Relaxed structures from a DFT study of Ta(NMe2)5 adsorbed on fluorinated anatase TiO2(101), with 5.2 terminal F and 5.2 bridging F per nm²

They can include metastable forms and reference structures, such as a clean host or a free molecule. Learned potentials proposed many of the starting structures, and made any amorphous part.

A slab (C10F24H30N5O84TaTi48, net moment 2 μB), relaxed in r2SCAN+rVV10 with the first 42 atoms held:
202
Lattice="11.3252 0 0 0 10.2475 0 0 0 39" pbc="T T F"
F 3.767 3.546 5.002
F 7.538 3.544 5.002
F 11.314 3.545 5
F 1.879 8.669 5.002
F 5.65 8.667 5.001
F 9.429 8.669 5.001
F 3.764 1.224 6.089
F 7.542 1.224 6.09
F 11.317 1.224 6.089
F 1.877 6.347 6.089
F 5.652 6.347 6.089
F 9.429 6.348 6.089
Ti 3.766 3.128 6.697
Ti 7.542 3.128 6.697
Ti 11.317 3.127 6.695
Ti 1.878 8.25 6.697
Ti 5.652 8.25 6.696
Ti 9.428 8.251 6.696
O 1.878 3.411 6.979
O 5.653 3.412 6.982
O 9.428 3.411 6.98
O 3.765 8.535 6.982
O 7.541 8.535 6.98
O 11.316 8.536 6.98
O 3.765 4.921 7.495
O 7.541 4.921 7.494
O 11.316 4.92 7.494
O 1.878 10.044 7.495
O 5.653 10.044 7.493
O 9.428 10.045 7.494
Ti 3.766 0.142 7.724
Ti 7.541 0.141 7.724
Ti 11.317 0.142 7.724
Ti 1.879 5.265 7.725
Ti 5.654 5.265 7.725
Ti 9.43 5.266 7.725
O 3.767 1.957 8.402
O 7.542 1.957 8.403
O 11.316 1.958 8.403
O 1.879 7.081 8.402
O 5.655 7.081 8.403
O 9.43 7.081 8.403
O 1.878 4.924 9.572
O 5.654 4.923 9.575
O 9.428 4.923 9.573
O 3.767 10.047 9.572
O 7.539 10.047 9.572
O 11.316 10.048 9.571
Ti 3.766 1.68 10.265
Ti 7.541 1.679 10.265
Ti 11.315 1.679 10.265
Ti 1.878 6.802 10.266
Ti 5.654 6.799 10.266
Ti 9.428 6.801 10.267
O 1.878 2.026 10.461
O 5.654 2.025 10.463
O 9.428 2.026 10.463
O 3.767 7.148 10.463
O 7.54 7.147 10.464
O 11.316 7.147 10.464
O 3.767 3.505 11.045
O 7.54 3.505 11.048
O 11.316 3.506 11.046
O 1.879 8.629 11.04
O 5.653 8.628 11.045
O 9.427 8.629 11.04
Ti 1.878 3.858 11.211
Ti 5.654 3.856 11.216
Ti 9.428 3.86 11.213
Ti 3.766 8.982 11.21
Ti 7.541 8.982 11.21
Ti 11.316 8.982 11.21
O 3.766 0.592 11.909
O 7.541 0.591 11.91
O 11.315 0.592 11.91
O 1.882 5.715 11.912
O 5.653 5.711 11.918
O 9.424 5.715 11.913
O 5.652 3.549 13.118
O 1.881 3.554 13.108
O 9.427 3.556 13.112
O 3.764 8.682 13.11
O 7.543 8.681 13.111
O 11.314 8.678 13.102
Ti 3.767 0.294 13.77
Ti 7.539 0.293 13.771
Ti 11.315 0.291 13.77
Ti 1.877 5.415 13.773
Ti 5.654 5.407 13.775
Ti 9.426 5.414 13.776
O 1.879 0.649 13.969
O 9.426 0.647 13.972
O 5.653 0.651 13.965
O 3.768 5.766 13.982
O 7.538 5.77 13.979
O 11.314 5.767 13.969
O 3.769 2.119 14.576
O 7.537 2.118 14.574
O 11.315 2.117 14.58
O 1.88 7.244 14.563
O 5.653 7.242 14.567
O 9.425 7.245 14.568
Ti 1.879 2.469 14.725
Ti 5.654 2.463 14.741
Ti 9.426 2.47 14.729
Ti 3.768 7.592 14.726
Ti 7.538 7.596 14.73
Ti 11.315 7.589 14.726
O 1.871 4.355 15.438
O 9.42 4.356 15.447
O 3.784 9.487 15.443
O 7.516 9.486 15.443
O 11.319 9.471 15.427
O 5.662 4.339 15.453
O 1.904 2.2 16.631
O 9.401 2.199 16.632
O 3.77 7.33 16.631
O 7.535 7.334 16.638
O 11.316 7.319 16.627
O 5.655 2.177 16.675
Ti 11.316 9.157 17.243
Ti 1.87 4.042 17.254
Ti 5.654 4.043 17.269
Ti 9.428 4.035 17.263
Ti 3.769 9.168 17.253
Ti 7.534 9.174 17.259
O 3.76 4.38 17.516
O 11.312 4.392 17.506
O 1.885 9.512 17.491
O 9.421 9.512 17.482
O 7.541 4.367 17.56
O 5.65 9.535 17.552
O 11.317 0.768 17.977
O 5.653 5.886 18.032
O 3.767 0.751 18.14
O 7.537 0.761 18.13
O 1.878 5.888 18.056
O 9.422 5.889 18.056
Ti 9.444 1.049 18.277
Ti 1.863 1.057 18.274
Ti 5.653 1.08 18.333
Ti 3.76 6.172 18.285
Ti 7.542 6.19 18.294
Ti 11.31 6.182 18.307
F 9.491 2.939 18.929
F 1.837 2.958 18.918
F 3.75 8.077 18.913
F 7.539 8.101 18.921
F 11.312 8.09 18.922
F 5.605 2.982 18.955
F 1.758 0.642 20.007
F 9.553 0.584 19.994
F 3.805 5.8 20.028
F 11.315 5.779 20.028
F 7.506 5.861 20.04
F 5.661 0.761 20.166
H 7.424 3.482 20.374
H 3.735 9.839 20.792
H 8.046 1.918 20.926
H 2.754 2.506 20.93
H 4.389 3.194 20.973
C 7.747 2.91 21.245
H 4.026 8.116 21.175
H 8.395 8.97 21.163
H 6.66 8.672 21.295
C 3.538 2.897 21.579
C 3.771 9.1 21.583
H 8.623 3.425 21.662
H 5.955 4.764 21.816
C 7.555 8.924 21.862
H 2.763 9.002 22.013
H 3.13 3.794 22.066
N 6.682 2.827 22.23
H 9.417 0.485 22.315
H 2.059 0.909 22.545
N 3.918 1.916 22.585
H 7.759 8.106 22.57
N 4.707 9.474 22.6
N 7.393 10.189 22.551
C 6.285 4.155 22.666
Ta 5.796 1.146 22.786
C 8.668 0.384 23.107
H 7.138 4.674 23.126
H 5.06 7.499 23.177
C 2.732 1.413 23.251
H 5.474 4.106 23.394
H 8.563 1.347 23.612
C 4.818 8.47 23.627
H 2.166 2.248 23.686
H 9.048 9.901 23.835
H 2.995 0.718 24.05
H 3.854 8.351 24.14
H 5.582 8.73 24.354
N 5.742 1.267 24.765
H 4.333 2.827 24.86
H 7.183 10.024 25.146
C 4.996 2.268 25.513
C 6.599 0.525 25.676
H 5.679 2.97 26.01
H 7.292 1.198 26.199
H 4.393 1.789 26.296
H 5.995 0.02 26.441

A slab (C10F24H30N5O84TaTi48, net moment 2 μB), relaxed in r2SCAN+rVV10 with the first 42 atoms held:
202
Lattice="11.3252 0 0 0 10.2475 0 0 0 39" pbc="T T F"
F 3.767 3.546 5.002
F 7.538 3.544 5.002
F 11.314 3.545 5
F 1.879 8.669 5.002
F 5.65 8.667 5.001
F 9.429 8.669 5.001
F 3.764 1.224 6.089
F 7.542 1.224 6.09
F 11.317 1.224 6.089
F 1.877 6.347 6.089
F 5.652 6.347 6.089
F 9.429 6.348 6.089
Ti 3.766 3.128 6.697
Ti 7.542 3.128 6.697
Ti 11.317 3.127 6.695
Ti 1.878 8.25 6.697
Ti 5.652 8.25 6.696
Ti 9.428 8.251 6.696
O 1.878 3.411 6.979
O 5.653 3.412 6.982
O 9.428 3.411 6.98
O 3.765 8.535 6.982
O 7.541 8.535 6.98
O 11.316 8.536 6.98
O 3.765 4.921 7.495
O 7.541 4.921 7.494
O 11.316 4.92 7.494
O 1.878 10.044 7.495
O 5.653 10.044 7.493
O 9.428 10.045 7.494
Ti 3.766 0.142 7.724
Ti 7.541 0.141 7.724
Ti 11.317 0.142 7.724
Ti 1.879 5.265 7.725
Ti 5.654 5.265 7.725
Ti 9.43 5.266 7.725
O 3.767 1.957 8.402
O 7.542 1.957 8.403
O 11.316 1.958 8.403
O 1.879 7.081 8.402
O 5.655 7.081 8.403
O 9.43 7.081 8.403
O 1.877 4.924 9.572
O 5.654 4.923 9.573
O 9.428 4.923 9.575
O 3.767 10.048 9.571
O 7.542 10.046 9.572
O 11.315 10.047 9.572
Ti 3.766 1.679 10.265
Ti 7.541 1.679 10.265
Ti 11.316 1.678 10.265
Ti 1.879 6.802 10.265
Ti 5.654 6.802 10.266
Ti 9.43 6.799 10.266
O 1.878 2.025 10.461
O 5.654 2.026 10.462
O 9.428 2.025 10.464
O 3.767 7.147 10.463
O 7.543 7.147 10.464
O 11.316 7.148 10.464
O 3.766 3.506 11.044
O 7.542 3.505 11.047
O 11.315 3.505 11.046
O 1.878 8.629 11.041
O 5.655 8.629 11.041
O 9.429 8.628 11.045
Ti 1.878 3.857 11.21
Ti 5.653 3.859 11.211
Ti 9.429 3.856 11.216
Ti 3.767 8.981 11.211
Ti 7.542 8.982 11.209
Ti 11.316 8.983 11.212
O 3.766 0.592 11.91
O 7.541 0.591 11.909
O 11.315 0.591 11.911
O 1.876 5.715 11.91
O 5.659 5.714 11.913
O 9.43 5.71 11.918
O 9.428 3.548 13.119
O 1.876 3.555 13.106
O 5.654 3.554 13.11
O 3.768 8.678 13.103
O 7.54 8.681 13.111
O 11.318 8.68 13.111
Ti 3.766 0.291 13.771
Ti 7.542 0.294 13.769
Ti 11.313 0.291 13.772
Ti 1.879 5.416 13.771
Ti 5.656 5.414 13.775
Ti 9.431 5.406 13.777
O 1.876 0.647 13.969
O 5.654 0.647 13.97
O 9.428 0.649 13.967
O 3.768 5.767 13.969
O 7.545 5.768 13.98
O 11.315 5.766 13.98
O 3.767 2.117 14.578
O 7.544 2.118 14.573
O 11.31 2.118 14.575
O 1.877 7.244 14.564
O 5.657 7.244 14.566
O 9.43 7.241 14.567
Ti 1.875 2.468 14.723
Ti 5.654 2.469 14.725
Ti 9.427 2.463 14.742
Ti 3.768 7.589 14.727
Ti 7.546 7.593 14.726
Ti 11.315 7.593 14.732
O 1.882 4.357 15.434
O 5.662 4.352 15.442
O 3.763 9.471 15.428
O 7.561 9.489 15.444
O 11.297 9.482 15.445
O 9.429 4.337 15.455
O 1.85 2.202 16.623
O 5.681 2.195 16.634
O 3.766 7.319 16.626
O 7.55 7.333 16.633
O 11.313 7.327 16.636
O 9.418 2.174 16.677
Ti 1.886 4.043 17.248
Ti 3.762 9.157 17.245
Ti 5.653 4.04 17.26
Ti 9.434 4.036 17.272
Ti 7.545 9.173 17.255
Ti 11.312 9.163 17.26
O 3.771 4.395 17.496
O 7.543 4.365 17.547
O 11.324 4.373 17.529
O 1.871 9.502 17.498
O 5.66 9.519 17.487
O 9.427 9.53 17.556
O 3.758 0.768 17.976
O 5.661 5.886 18.049
O 9.432 5.883 18.033
O 11.313 0.759 18.101
O 1.879 5.889 18.057
O 7.544 0.751 18.166
Ti 1.888 1.056 18.273
Ti 5.634 1.059 18.27
Ti 9.437 1.075 18.337
Ti -0.001 6.175 18.298
Ti 3.77 6.181 18.305
Ti 7.544 6.179 18.283
F 1.95 2.956 18.905
F 5.604 2.952 18.926
F 3.783 8.088 18.923
F 7.526 8.082 18.909
F 11.32 8.08 18.926
F 9.455 2.974 18.964
F 5.478 0.63 20.002
F 1.945 0.651 20.004
F 3.775 5.772 20.024
F 7.577 5.844 20.032
F 11.28 5.792 20.032
F 9.502 0.735 20.166
H 7.583 3.53 20.482
H 6.762 9.288 20.803
H 7.137 1.858 20.867
H 10.852 3.328 20.92
H 1.235 2.88 20.956
H 8.495 8.919 20.981
H 10.724 8.192 21.233
H 0.314 9.713 21.228
C 7.371 2.829 21.292
C 7.575 9.122 21.516
C 0.362 3.09 21.574
H 6.477 3.203 21.812
H 9.173 4.699 21.823
C 11.225 8.934 21.865
H 7.289 8.236 22.101
N 8.503 2.73 22.188
H 0.594 3.978 22.177
H 2.045 1.24 22.33
N 7.707 0.021 22.364
H 5.641 0.295 22.447
N 0.063 1.945 22.424
H 0.73 8.413 22.364
Ta 9.599 1.155 22.747
C 8.888 4.055 22.662
N 10.316 9.49 22.854
C 6.507 0.277 23.119
C 1.281 1.483 23.076
H 9.283 7.652 23.063
H 8.043 4.536 23.173
H 9.727 3.998 23.359
H 1.092 0.595 23.678
H 6.575 1.222 23.651
H 1.685 2.268 23.73
C 9.768 8.426 23.672
H 6.343 9.714 23.842
H 10.574 7.928 24.23
H 9.041 8.814 24.387
N 9.363 1.312 24.71
H 7.785 2.707 24.672
H 10.963 0.038 25.211
C 8.43 2.2 25.385
C 10.272 0.729 25.685
H 8.967 2.961 25.968
H 7.802 1.636 26.086
H 10.851 1.513 26.192
H 9.71 0.185 26.455

The free adsorbate (C10H30N5Ta), relaxed in r2SCAN+rVV10:
46
C10H30N5Ta
Ta -0.005 0.005 0.063
C -1.007 1.133 2.719
N -0.078 0.254 2.031
C 0.804 -0.406 2.979
H -0.469 1.888 3.309
H -1.649 1.651 2.008
H -1.644 0.567 3.413
H 1.474 -1.096 2.469
H 0.225 -0.974 3.721
H 1.411 0.327 3.527
C 1.866 1.51 -1.924
N 1.697 0.833 -0.66
C 2.966 0.684 0.02
H 2.362 2.484 -1.795
H 0.9 1.677 -2.404
H 2.492 0.927 -2.619
H 2.849 0.125 0.95
H 3.39 1.669 0.267
H 3.714 0.156 -0.592
C -1.74 -1.957 -1.628
N -1.658 -0.99 -0.558
C -2.971 -0.691 -0.028
H -0.744 -2.227 -1.98
H -2.309 -1.567 -2.488
H -2.252 -2.874 -1.3
H -3.667 -0.331 -0.802
H -2.916 0.075 0.746
H -3.423 -1.591 0.415
C -0.444 2.978 -0.158
N -0.963 1.689 -0.584
C -1.945 1.879 -1.627
H 0.316 2.859 0.616
H -1.251 3.605 0.247
H 0.009 3.533 -0.993
H -1.532 2.471 -2.459
H -2.275 0.922 -2.024
H -2.825 2.429 -1.26
C 0.429 -2.923 0.618
N 0.987 -1.774 -0.075
C 2.042 -2.206 -0.963
H -0.384 -2.625 1.282
H 0.033 -3.673 -0.084
H 1.199 -3.422 1.223
H 2.889 -2.637 -0.407
H 1.688 -2.991 -1.65
H 2.407 -1.374 -1.56
